We ran DFT (r2SCAN) on BaIr2Al5 in Immm and found that its g(E_F) is 0.39 per eV per atom.
We ran DFT (r2SCAN) on the Ce-Zn-Ga compound CeZnGa in #194 and found that its g(E_F) is 0.32 per eV per atom.
We ran DFT (r2SCAN) on Ti₆RuSb₂ (titanium ruthenium antimonide) in #189 and found that its g(E_F) is 0.81 per eV per atom.
We ran DFT (r2SCAN) on O4 Pd1 Sb1 in #30 and found that its g(E_F) is 0.23 per eV per atom.
We ran DFT (r2SCAN) on the Ba-Pt-Au-Ga compound BaPt₃AuGa in #187 and found that its g(E_F) is 0.31 per eV per atom.
We ran DFT (r2SCAN) on YFe4Ge6 in I-42m and found that its g(E_F) is 0.093 per eV per atom.
We ran DFT (r2SCAN) on the Ni-Zn compound Ni₃Zn₇ in #12 and found that its g(E_F) is 0.38 per eV per atom.
We ran DFT (r2SCAN) on the Y-Co-Ru compound Y₂Co₃Ru in #166 and found that its g(E_F) is 0.51 per eV per atom.